Simulation summary

amorphous SiO2 with 1.4 free OH per nm², ligand transfer O* + GeF4 → O-GeF3* + F*, which hands F to a top Si atom (originally bonded to 4 O), 1.45 nm² cell
functional: r2SCAN+rVV10
remark: one patch of a glass that a learned potential made; the site is in a strained three-membered ring; the surface is metastable, as it has a lower form
length of the newly formed F-Si bond in the product: 1.61 Å
length of the newly formed Ge-O bond in the product: 1.70 Å